With r2SCAN+rVV10, we obtain for the reaction HfCp(NMe2)3 → C11H22HfN3* + H* (by C-H scission; HfCp(NMe2)3 = (cyclopentadienyl)tris(dimethylamido)hafnium) at a full inhibitor layer of pyrrole (bound by pyrrole → C4H4N* + ½ H2; 4.0 per nm²) on clean copper (111) surface (lateral cell area: 1.48 nm²) (remark: not checked against measurements; an unconfirmed saddle; the inhibitors move aside, over an unknown barrier) an energy of the transition state with respect to the separated reactants of 0.11 eV, a barrier height measured from the adsorbed state of 1.03 eV and a ΔETS, inhibited minus uninhibited surface, each at its best site of 0.76 eV.

Calculations on the band of the O-H stretch of weakly hydrogen-bonded OH bonded to Si (one mode per cell) at the reacting site after the step O-H* + SiHCl3 → O-SiHCl2* + HCl on amorphous SiO2 with a surface OH density of 4.1 nm⁻² (lateral cell size 1.5 nm²) with r2SCAN+rVV10 (remark: such values missed their lab check in r2SCAN+rVV10; one small patch, and a learned potential made the glass; the product may have lower forms) yield a band position (harmonic approximation) of 3700 cm-1 and a harmonic vibrational frequency upon H-to-D isotopic substitution of 2696 cm-1.

With HSE06, we obtain for a native N interstitial (N_i) in gallium nitride (GaN) (overall spin moment 2 μB when the defect charge is +1, 1 μB when it is 0) (remark: from an extrapolated curve; such barriers missed their lab check, and real ones can be far lower) an Eb,n (classical, CC diagram, q = +1 before capture) of 0.04 eV and a classical hole capture barrier at charge 0 from the configuration coordinate diagram of 0.26 eV.

Calculations on the dissociation of adsorbed RuO4 into adsorbed RuO3 and O on CO-precovered Ru(0001) (7.9 CO per nm²) (simulation cell of 1.02 nm² in the surface plane) with optB88-vdW//rev-vdW-DF2 (remark: the same calculation in rev-vdW-DF2 missed its lab check on clean surfaces' barriers; a bond is so stretched that an adsorbate may be little more than its pieces; an adsorbed state may be short-lived; it may split as it lands; a ligand has nearly left the adsorbed molecule; the top lies below the separated reactants or products) yield an activation energy from the adsorbed reactant of -0.11 eV.

With TASK on r2SCAN+rVV10 geometries, we obtain for a wurtzite AlN(0001) capacitor with shorted MoSi2(110) electrodes (8 cation planes thick, tetragonal MoSi2 strained to fit the film, abrupt single-domain model) (remark: the same calculation in HSE06 missed its lab check; an electrode reconstructed) an EC − EF at the interface that the polarisation points away from of 3.61 eV, an electron Schottky barrier height with polarization pointing toward the interface of 3.51 eV, a hole injection barrier at the electrode from which the polarization points away of 2.40 eV and a Φp (P pointing toward the interface) of 2.49 eV.

With HSE06 ΔSCF on r2SCAN geometries, we obtain for a hydroxyl's O at an O vacancy holding two H (charge +2) in InGaZnO4 (amorphous, low density, 4.75 g/cm³) (remark: a learned potential made the glass; some sites include a lasting rearrangement of the glass) a 1σ of the O 1s CLS (N = 8 sites) of 0.28 eV.

Calculations on atomic hydrogen incorporated interstitially just below the (111)-oriented Rh surface (8 H adatoms per cell (14.2 nm⁻²), the most weakly bound one moved to its preferred subsurface site no deeper than 2.15 Å while the rest remain adsorbed) with r2SCAN+rVV10 on rescaled rev-vdW-DF2 geometries (remark: the same calculation in rev-vdW-DF2 missed its lab check on pure metals; the slab may have a lower magnetic state) yield an energy referenced to hydrogen adsorbed on the surface of 0.71 eV.

With rev-vdW-DF2, we obtain for the transition state for diffusion of O into the Si-terminated C54-TiSi2(111) surface (axes a < b < c, 1.5 O atoms/nm², between its most stable site on the surface and that up to 2.15 Å deep) (remark: the clean surface is partly reconstructed) a max. host atom displacement of 0.62 Å and an elastic strain energy stored in the host lattice of 0.89 eV.

Calculations on NiAl (Pm-3m) (in uniaxial strain normal to (100), lateral lattice held) with r²SCAN (remark: run without spin, though a magnetic state lies lower at the highest stress) yield a true axial stress σt under 18% tensile strain of 23.4 GPa.

With LDA, we obtain for rutile TiO2 with 2 Y for Ti and 1 O vacancy in 8 formula units (lowest arrangement found, (101) film clamped to the lattice of IrO2, space group P1, the ideal rutile cell's axes) (remark: not checked against measurements; the rutile cell is partly reconstructed; the cell is polar, so this may be a frozen ferroelectric's response; undoped rutile TiO2 comes out much too soft; includes local shifts around the defects) a point-charge polarization with formal ionic charges of 30.9 μC/cm2.

With RPBE//r2SCAN+rVV10, we obtain for the etch step (*Ge)SiCl3 + *Ge-Cl → *Ge-*Ge + SiCl4(g) (SiCl4 leaving, with a neighbour's Cl; once the site has reacted with 2 Cl2; Ge in place of three of the site's Si neighbours) on (2×1) Si(100) with Cl on every dimer atom, one each (lateral cell area of 1.18 nm²) (remark: not checked against measurements; includes the strain of a crowded layer) a reaction energy (to separated products), optimal site found of -3.83 eV.

With r2SCAN+rVV10, we obtain for polar Pca2₁ HfO2 containing Y on 6.25% of cation sites together with compensating O-site vacancies on 1.56% of O sites ((001)-oriented film, ε = +2% (biaxial), one Hf30Y2O63 special quasirandom structure, monodomain, x1 along the long cell axis, x3 along P referenced to fluorite) (remark: not checked against measurements) an elastic stiffness C44 of 86 GPa, an elastic stiffness C55 of 67 GPa and an elastic stiffness C66 of 104 GPa.

With r²SCAN, we obtain for an O vacancy with added H near the interface of amorphous SiO2 on amorphous InGaZnO4 (6.3 Å into the amorphous InGaZnO4 from interface 2) (remark: one site in one model; one charge is only metastable; the glass itself may hold the carrier; the passivant doesn't stay bonded at the defect; an unsure charge correction; the same calculation in HSE06 missed its lab check) a thermodynamic transition level ε(+3/+1) relative to the valence band maximum of amorphous InGaZnO4 of 1.87 eV.

Calculations on a Gd-on-Zr substitution (Gd_Zr) in t-zirconia with r2SCAN with HSE06 band edges (remark: a further charge may be stable; this method missed its lab check) yield a single stable charge state of the dopant of -1 e.

With LAK on r2SCAN geometries, we obtain for the F-43m phase of SiGe with P-for-Si substitution at 6.25% of the Si positions (doping level 1.5×10²¹ cm⁻³) (ordered alloy, neutral dopants in a periodic supercell, undoped r2SCAN lattice parameters, without SOC) (remark: not checked against measurements) a free-electron-to-donor ratio n/ND of 1.

With rev-vdW-DF2, we obtain for Si-terminated PtSi(011) slab (axes b < a < c) carrying adsorbed CH3NH2 a shortest interfacial N–Si bond, adsorbate N to surface Si of 1.94 Å, a C–H bond length in the adsorbate of 1.10 Å, a C–N bond length in the adsorbate of 1.50 Å and a N–H bond length in the adsorbate of 1.03 Å.

Calculations on a missing Si atom complexed with a Ti-on-Si substitution (v_Si–Ti_Si) in 4H-silicon carbide (4H polytype, charge -2, spin 1, on the hexagonal site of Si and the quasi-cubic site of Si, about Cs symmetry, nucleus: Si with 4 C at 1.83 to 1.91 Å, 1.83 Å from the atom with the most spin, mean of 2 alike, the highest in isotropic coupling's size of 3 such) with PBEsol on HSE06 geometries yield a N↑ − N↓ in the atom's Voronoi cell of 0.008 electrons.

Calculations on adsorbed SiHCl3 on the silicon-terminated (210) surface of HfSi (indexed with b < c < a) with detailed balance with unit sticking on RPBE//rev-vdW-DF2 (remark: the same calculation in rev-vdW-DF2 missed its lab check on binding energies; some starts fell apart, so it may be short-lived) yield a log10 of the thermal desorption rate constant k_des in s⁻¹ at 200 °C of 11.5, a log10 of the thermal desorption rate constant k_des in s⁻¹ at 300 °C of 12.4 and a log10 of the thermal desorption rate constant k_des in s⁻¹ at 400 °C of 12.9.

With DD-r2SCAN, we obtain for an Au-on-Hf substitution (Au_Hf) in m-hafnium oxide (overall spin moment 1 μB when the defect charge is -4, 0 μB when it is -5) (remark: it has rearranged away from the named sites; one charge is never the lowest (negative U); an unsure charge correction; such values missed their lab check) a reorganization energy in charge state -4, from the optimized geometry of charge state -5 of 1.21 eV, a dimensionless Huang–Rhys coupling constant S for the defect relaxing in charge state -4 from its charge -5 geometry of 54, an effective phonon energy at charge -4, -4/-5 configuration coordinate of 18 meV, a reorganization energy in charge state -5, from the optimized geometry of charge state -4 of 1.48 eV, a dimensionless Huang–Rhys coupling constant S for the defect relaxing in charge state -5 from its charge -4 geometry of 59 and an effective phonon energy at charge -5, -4/-5 configuration coordinate of 21 meV.

Calculations on Hf0.25Zr0.75O2 in space group Pca2₁ (No. 29) (zero external stress, single Zr24Hf8O64 SQS cell, concerted ferroelectric switching by O migration across the cation layers via Pbcm) with GGA-PBEsol (remark: the same calculation in r2SCAN+rVV10 missed its lab check; real films switch at far lower fields) yield a theoretical intrinsic coercivity from the steepest slope of the polarization-reversal path, forward of 15.3 MV/cm and an intrinsic coercive field for backward switching, from the steepest slope of the energy path of 15.3 MV/cm.

Calculations on the gas-phase dissociation Rh(SiH3)(CO)⁻ → Rh(CO)⁻ + SiH3 with ωB97M-V//ωB97X-D3(BJ) (remark: not checked against measurements) yield a dissociation energy at 0 K of 3.30 eV.

With r²SCAN, we obtain for S at the Rh(111)/TiN(111) coincidence interface with Ti-terminated TiN (substituting on the most open Rh site, one solute atom per 1.00 nm², matched at 16:13 surface cells, rotated by 13.9°, TiN strained by -0.4% and -0.4%) (remark: not checked against measurements; an idealized interface, with no sites tried inside the TiN) an E_seg vs. substitutional solute in bulk Rh (E_seg < 0: segregation favored) of -0.24 eV.

With ωB97M-V/SMD//B3LYP-D4, we obtain for intermediate 1 in the scission of the Si-O bond of SiO2 (cluster model Si(OH)2F-OSi(OH)3) by H2SO4 in an aqueous medium (3 further explicit waters, etchant at 1 mol/L, its parts already together, associative path; at this point: adduct) a Wiberg index of the scissile Si–O bond to the leaving group of 0.67, an IAO partial charge of the central Si of 1.93 e and an intrinsic atomic orbital (IAO) charge of the departing oxygen of -1.02 e.

Calculations on PtLi (No. 187) with TASK (remark: not checked against measurements) yield a total Fermi surface area, summed over both spins of 31.5 Å⁻², a mean Fermi velocity vF of 10.7 ×10⁵ m/s and a DOS at EF of 0.261 states/(eV atom).

With RPBE ΔSCF on r2SCAN+rVV10 geometries, we obtain for a surface Al atom (bonded to 6 Ru and 3 Al, and to O of the adsorbate; 0.1 Å above the adsorbate-free surface's top heavy atom) beside intact adsorbed HCHO on bare RuAl(110) (coverage 1.00 per nm²) (remark: its lab check passed, but had no case like this) an Al 2p3/2 relative binding energy (substrate line set to zero) of 0.62 eV.

Calculations on H_i defect in amorphous In-Ga-Zn oxide, cation ratio In:Ga:Zn = 3:1:2 with HSE06 (remark: a learned potential made the glass; not checked against measurements; only 8 of 28 sites gave a value; in r2SCAN it would probably ionise first at some sites; a larger cell would probably lower r2SCAN's barrier at most sites) yield a site-to-site standard deviation of the minimum single-hop barrier from metal-bound H to a hydroxyl, q = -1 of 0.45 eV.

Calculations on the elementary step AlHF2* → AlHF* + F* at the Al/Ir-terminated (110) surface of IrAl with RPBE//rev-vdW-DF2 (remark: this method puts whole depositions too far uphill; a bond is so stretched that an adsorbate may be little more than its pieces) yield a ΔEr (each adsorbed species calculated separately) of 0.90 eV.

With r2SCAN+rVV10, we obtain for one Cr atom on free-standing monolayer h-BN with a single B vacancy, at 4% biaxial tension (where it lands) a Bader effective charge of Cr, positive for electron loss of 1.49 e, a site-projected moment of Cr (Hirshfeld scheme) of 2.81 μB, a total spin moment of the cell of 3 μB and a shortest Cr–N interatomic distance of 1.84 Å.

Calculations on single O adatom on a freestanding 1T-PtSe2 monolayer with dielectric-dependent range-separated hybrid r2SCAN yield a ground-state charge for electron chemical potential at midgap of 0.00 e and a q of the only stable charge state of 0.00 e.

With r2SCAN-D4/SMD//B3LYP-D4, we obtain for the SiH2(OSiH3)–OSiH3 + HF2⁻ reaction in water (Si–O cleavage, cluster model of HSQ) (with 3 extra explicit water molecules and 1 M etchant, via an associative route) (remark: this method missed its lab check; the change with temperature is unreliable) a log10 of the Eyring rate constant per bond (s⁻¹) at 80 °C and 1 M etchant of 4.7.

With transition-state theory on optB88-vdW//r2SCAN+rVV10, we obtain for the reaction N-H* + MoOF4 → N-MoF4(OH)* on amorphous Si3N4 with 4.3 NH2 and 4.3 NH per nm² (1.16 nm² cell, gas at 10 Pa) (remark: r2SCAN+rVV10 missed its lab check on sticking probabilities; a higher saddle may lie on the way; an electron probably moves on adsorption; its edge-sharing tetrahedra may be unusually reactive; one patch of a glass that a learned potential made; the product can fall back, so it assumes a further step that takes 1 s; the saddle may be that of another motion; the slab has a lower form; with estimated vibrations) a log10 of the net rate per site in s⁻¹ at 150 °C, for this reaction in the absence of competing ones of -13.2, a log10 of the net rate per site in s⁻¹ at 250 °C, for this reaction in the absence of competing ones of -10.7, a log10 of the net rate per site in s⁻¹ at 350 °C, for this reaction in the absence of competing ones of -10.4 and a log10 of the net rate per site in s⁻¹ at 450 °C, for this reaction in the absence of competing ones of -10.7.

Calculations on the reaction Hf* + 4 F* + 4 HCOOH(g) → Hf vacancy + Hf(HCOO)4(g) + 4 HF(g) at a top Hf atom (originally bonded to 6 F) on amorphous HfF4 (1.39 nm² cell) with HSE06-D3(BJ)//r2SCAN+rVV10 (remark: r2SCAN+rVV10 missed its lab check on which materials etch; one site of one small amorphous model) yield a ΔE_rxn per atom removed (overall reaction) of 3.46 eV.